Simulation summary

m-hafnium oxide, La-H pair (La_Hf–H_i), net spin 2 μB at charge +2 and 1 μB at charge +1 / DD-r2SCAN (remark: the same atoms are lower as another defect; from an extrapolated curve; such values missed their lab check) / Franck–Condon relaxation energy in charge state +2 after a vertical transition from charge state +1: 1.13 eV / Huang–Rhys factor S for relaxation in charge state +2 from the geometry of charge state +1: 36
an isolated pair of neutral Fe and Zr atoms, lowest electronic state found, classical scattering by the repulsive part of the potential, by centre-of-mass energy / scalar-relativistic PBE0 (remark: not checked against measurements) / momentum-transfer cross section at 100 eV: 3.50 Å² / momentum-transfer cross section at 300 eV: 2.31 Å² / momentum-transfer cross section at 1000 eV: 1.34 Å² / momentum-transfer cross section at 3000 eV: 0.697 Å²
NiSi (space group Pnma), free-standing 0.77 nm thick (100) film, 12 atomic layers, both faces Si-terminated and cut 0.87 Å above the next Ni layer, with 5.4 H atoms/nm² adsorbed in an ordered layer on the top face, 300 K, current along [010] / PBEsol on rescaled r2SCAN geometries (remark: not checked against measurements) / width-normalized ballistic conductance at ΔEF = -0.2 eV: 6.57 G₀/nm / width-normalized ballistic conductance at ΔEF = -0.1 eV: 6.43 G₀/nm / width-normalized ballistic conductance at ΔEF = +0.1 eV: 5.26 G₀/nm / width-normalized ballistic conductance at ΔEF = +0.2 eV: 3.97 G₀/nm
low-density a-InGaZnO4 (ρ = 5.53 g/cm³), Ga atom (bonded to 4 O; 3.09 Å from the defect) at interstitial H (charge -1; as H on metal; nearest metals Zn at 1.7 Å, In at 1.9 Å, Ga at 3.1 Å, Ga at 3.4 Å and Zn at 3.4 Å) / HSE06 on r2SCAN geometries (remark: such values missed their lab check; a learned potential made the glass; usually not the lowest form at this charge) / ⁷¹Ga QCC (C_Q): -15.2 MHz
Mn at the Σ9 (114)[1-10] symmetric tilt grain boundary in fcc Cu, substituting on the most compressed Cu site, one solute atom per 1.08 nm² / r2SCAN (remark: this method missed its lab check) / segregation energy relative to a substitutional site in bulk Cu (negative = favorable segregation): 0.09 eV
nitrogen incorporated in place of oxygen in an amorphous oxide of In, Ga and Zn in the atomic ratio 1:1:4, at an O site originally bonded to Zn at 1.99 Å, Zn at 2.03 Å, Zn at 2.04 Å, Zn at 2.09 Å / HISS (remark: a learned potential made the glass; not checked against measurements, and a related check on crystals missed; a single hole may be bound too weakly; one site in one model) / (0/+) thermodynamic transition level below the conduction band edge: 1.38 eV / (-/0) thermodynamic transition level below the conduction band edge: 1.34 eV / (0/+) thermodynamic transition level above the valence band edge: 1.90 eV / (-/0) thermodynamic transition level above the valence band edge: 1.94 eV
the reaction Rh(CH3C(O)CHC(CH2)O)(cod)* → Rh(cod)* + CH3C(O)CHC(CH2)O* on Rh(211), cod: 1,5-cyclooctadiene / RPBE//rev-vdW-DF2 (remark: this method puts whole depositions too far uphill) / reaction energy at infinite separation of the adsorbed species: -0.90 eV
Ru(EtCp)2 adsorbed on bare AlN(10-10), coverage 0.59 per nm², intact / ωB97M-V//r2SCAN+rVV10 (remark: not checked against measurements; partly dissociated, with a bond stretched by over 18%) / adsorption energy (negative if bound): -1.54 eV
amorphous In-Ga-Zn oxide (In:Ga:Zn = 1:3:2), In atom (neighbours O at 2.08, 2.09, 2.16, 2.18 and 2.45 Å; nearest metal Ga at 3.08 Å; 5.64 Å from the defect) at an O vacancy (charge +1; the missing O was bonded to 1 In, 1 Ga and 1 Zn; nearest metals In at 2.3 Å, Zn at 2.3 Å, Ga at 2.6 Å, Zn at 3.2 Å and Ga at 3.6 Å) / r2SCAN (remark: not checked against measurements; a learned potential made the glass; it may ionize in a larger cell; this method's Ga and In couplings were 30 to 70% too small in two measured radicals; the isotropic part lacks core polarization; this form is never the stable one in HSE06) / ¹¹⁵In isotropic hyperfine coupling constant: 149 MHz / weakest principal hyperfine coupling to the indium-115 nucleus: 149 MHz / ¹¹⁵In hyperfine coupling tensor principal component (intermediate in magnitude): 149 MHz / largest-magnitude principal value of the ¹¹⁵In hyperfine tensor: 150 MHz
bare m-ZrO2(-111) surface, F atom (bonded to 2 Zr of the surface) of reacted hexafluorobutadiene (split into C4F4 (on O and Zr) and 2 × F (on Zr)), coverage 0.75 per nm² / PBEsol ΔSCF on r2SCAN+rVV10 geometries (remark: its lab check passed, but had no case like this; other products may be lower) / BE(F 1s) relative to E_vac of the surface prior to adsorption (single-line experimental calibration): 689.06 eV
CuAu-I Ga0.5Al0.5As, Te-on-As substitution, an ordered alloy, with the pure elements as reservoirs / HSE06 (remark: not checked against measurements) / defect formation enthalpy with the Fermi energy at midgap: 0.43 eV / stable charge state q at midgap EF: 1 e / ΔEf(q = +1) with the Fermi energy at the VBM: -0.50 eV
decomposition of adsorbed CH3C(C)CH to adsorbed CH2C(C)CH and adsorbed H on the nitrogen-terminated (10-11) face of ε-TaN / rev-vdW-DF2 (remark: this method missed its lab check) / barrier height from the adsorbed reactant to the transition state: 1.21 eV
H3PO4-promoted aqueous-phase hydrolysis of the Si-O linkage in the Si(OSiH3)F2-OSiH3 cluster representing SiO2, 3 further explicit waters, etchant at 1 mol/L, associative path / ωB97M-V/SMD//B3LYP-D4 (remark: this method missed its lab check) / Gibbs free energy of the reactant complex relative to the separated reactants at 25 °C: 18.8 kJ mol⁻¹ / activation free energy from the separated reactants to the first transition state (Si–O bond formation) at 25 °C: 47.9 kJ mol⁻¹ / free energy of intermediate 1 (adduct) at 25 °C with respect to the separated reactants: 43.9 kJ mol⁻¹ / relative Gibbs energy of the adduct INT2 (25 °C, separated reactants as zero): 44.7 kJ mol⁻¹ / relative free energy ΔG of the adduct INT3 at 25 °C with the separated reactants as reference: 56.9 kJ mol⁻¹ / G(product complex) − G(separated reactants) at 25 °C: 37.5 kJ mol⁻¹
YAG (Y3Al5O12) (space group Ia-3d), interstitial Ti / HSE06 (remark: a lower state may be missing; less sure for a partly filled d or f shell; a charge may not be stable; the carriers may be the host's own; the host's gap may be too narrow; this method missed its lab check) / (2-/0) thermodynamic transition level above the valence band edge: 6.16 eV / (2-/0) thermodynamic transition level below the conduction band edge: 0.13 eV
otherwise clean Si(001)-2×1, reaction H* + H* → H2(g) (recombinative desorption) at the two atoms of one dimer (Si-H and Si-H), 2.36 nm² cell / RPBE//r2SCAN+rVV10 (remark: r2SCAN+rVV10 missed its lab check on barriers) / energy barrier: 2.33 eV / reverse activation energy from the adsorbed products: 0.63 eV
CH/Ru(10-15), 1.35 nm² cell / RPBE//rev-vdW-DF2 / adlayer formation energy per adsorbate at 13.3/nm², with gaseous CH4 and H2 as reference states: 1.38 eV / adlayer formation energy per adsorbate at 14.8/nm², with gaseous CH4 and H2 as reference states: 1.55 eV
4H-silicon carbide, B-on-C substitution, 4H polytype, charge +1, spin 1, on the quasi-cubic site of C, about Cs symmetry, nucleus: B with 4 Si at 1.93 to 2.01 Å, part of the defect and with the most spin / PBEsol on HSE06 geometries (remark: the ground state is unsure) / isotropic hyperfine parameter a for ¹¹B: 6.53 MHz / ¹¹B anisotropic hyperfine constant b (A∥ = a + 2b): -7.20 MHz / boron-11 quadrupole coupling constant (QCC): -1.33 MHz / net spin within the atom's Voronoi cell: 0.411 electrons
TiBr4(ads) on Al3Ti(110) with Al termination / detailed balance with unit sticking on optB88-vdW//rev-vdW-DF2 (remark: the same calculation in rev-vdW-DF2 missed its lab check on binding energies; the program warned about an electronic state) / log10 k_des(200 °C) in s⁻¹: -6.5 / log10 k_des(300 °C) in s⁻¹: -2.4 / log10 k_des(400 °C) in s⁻¹: 0.5
electron-impact polar dissociation of Rh(PF3) gas to PF3⁻ + Rh⁺ / r2SCAN-D4//ωB97X-D3(BJ) (remark: not checked against measurements; an atom's spin-orbit lowering may be too small) / thermodynamic threshold energy at 0 K: 10.20 eV
an isolated pair of neutral Re and Pb atoms, lowest electronic state found, head-on collision, by centre-of-mass energy / scalar-relativistic CCSD(T) (remark: not checked against measurements; lacks spin-orbit coupling, which matters here; less sure, as one determinant describes the pair poorly) / classical turning point at 30 eV: 1.596 Å
MgO (magnesium oxide), diffusion of the In_Mg-V_Mg complex, path: the lowest for long-range travel, charge -1 / r2SCAN (remark: a rival form or path lies close; not checked against measurements) / lowest principal value of the elastic dipole difference, saddle point minus orientation-averaged ground state (positive = expansive): -5.6 eV / middle eigenvalue of ΔP = P_saddle − ⟨P_ground state⟩, with ⟨ ⟩ the average over orientations (positive for lattice expansion): -1.9 eV / max. principal value of the migration dipole tensor, transition state minus orientational average of the ground state (> 0 for expansion): 16.0 eV
amorphous oxide with a metal composition of In:Ga:Zn = 3:1:1, O atom (neighbours Ga at 1.86 Å (which has 4 O), Ga at 2.06 Å (4 O), In at 2.18 Å (6 O), In at 2.33 Å (6 O); 2.35 Å from the defect) at an O vacancy (charge 0; the missing O was bonded to 1 In and 2 Ga; nearest metals Ga at 1.6 Å, In at 1.7 Å, Ga at 2.4 Å, Zn at 2.6 Å and In at 3.4 Å), 1 eV broadening, energy scale calibrated to ZnO's measured peak / r2SCAN with half a core hole (remark: not checked against measurements; a learned potential made the glass) / oxygen K-edge photoabsorption cross section at peak 1 of 2: 1.13 Mb / oxygen K-edge photoabsorption cross section at peak 2 of 2: 1.37 Mb
hexagonal HfB2 (hafnium diboride) (space group P6/mmm), shear displacement of 1/3[11-2-3] across the (01-11) slip plane, between atomic planes 1.43 Å apart / r2SCAN (remark: not checked against measurements) / unstable stacking fault energy γ_usf with relaxation only normal to the slip plane: 4393 mJ/m² / fractional slip displacement at the energy maximum, relaxed only along the plane normal: 0.5 / τ_max (relaxed only along the normal): 45.18 GPa
amorphous oxide with a metal composition of In:Ga:Zn = 5:1:3, defect-free, quenched sample 2 / LAK ΔSCF on r2SCAN geometries (remark: such values missed their lab check; a learned potential made the glass) / change in the average core-level separation Eb(O 1s) − Eb(In 3d) compared with the In2O3 crystal: 0.02 eV / change in the site-averaged binding-energy spacing ΔEB(O 1s − Ga 2p) on going from crystalline β-Ga2O3 to the sample: -0.39 eV / change in the average core-level separation Eb(O 1s) − Eb(Zn 2p) compared with the ZnO crystal: -0.58 eV
solution-phase reaction Si(CH3)(OSiH3)3 + HCl → SiCl(CH3)(OSiH3)2 + SiH3(OH) (solvent: water), undissociated molecules at 1 mol/L in pure water, no explicit solvent / LC-ωPBE-D3(BJ)/SMD//B3LYP-D4 (remark: checked against only a few measurements) / free energy of reaction ΔGr (T = 25 °C): 10.3 kJ mol⁻¹
low (α) cristobalite SiO2(101) with 4.9 nm⁻² single silanols, after F substitution of 0.6 nm⁻² OH, reaction OH(surface) + HF(g) → F(surface) + H2O(g), 1.63 nm² cell / HSE06//r2SCAN+rVV10 (remark: not checked against measurements) / mean energy of reaction for building up this coverage from zero: -0.39 eV
one K atom on free-standing monolayer GaSe with one Se vacancy in the upper face / r2SCAN+rVV10 (remark: this method missed its lab check; may not be converged) / transition-state energy for penetration relative to the free atom: 1.42 eV / saddle-point energy for K permeation through the sheet, relative to bulk K: 2.34 eV / energy relative to an adatom on the pristine sheet at the transition state for passing through: 2.53 eV
CH3NH(a) → CH3N(a) + H(a) on the Ni(111) facet / r2SCAN+rVV10//rev-vdW-DF2 (remark: not checked against measurements) / reaction energy at infinite separation of the adsorbed species: -0.48 eV
BiScO3 crystallized in a perovskite lattice, stress-free, space group R3c, pseudocubic axes a ≤ b ≤ c / PBEsol (remark: not checked against measurements) / average polar shift of Sc in the a direction: 0.159 Å / mean Sc polar displacement along the b axis: 0.159 Å / average Sc polar off-centering along c: 0.159 Å
B20 CoSi (space group P213) / HSE06 (remark: not checked against measurements; this method has a lower state, which isn't used) / resistivity–mean free path product, constant-λ approximation: 322 ×10⁻¹⁶ Ω m²
beta-silicon nitride (space group P63/m), Re-on-Si substitution, net spin 0 μB at charge -1 and 1 μB at charge -2, in a metastable form at charge -1 / r2SCAN (remark: one charge is never the lowest (negative U)) / mass-weighted displacement ΔQ between charge states -1 and -2: 2.42 amu^½ Å / largest atomic displacement between the -1 and -2 charge states: 0.16 Å
a-Si2N2O with NH2, OH and NH surface densities of 1.7, 3.4 and 3.4 nm⁻², reaction N-H* + PH2(tBu) → N-PH(tBu)* + H2 (PH2(tBu) = (tert-butyl)phosphine), 1.18 nm² cell / optB88-vdW//r2SCAN+rVV10 (remark: r2SCAN+rVV10 missed its lab check on barriers; its edge-sharing tetrahedra may be unusually reactive; one patch of a glass that a learned potential made; the slab has a lower form) / barrier height measured from the adsorbed state: 2.30 eV / energy of the transition state with respect to the separated reactants: 1.65 eV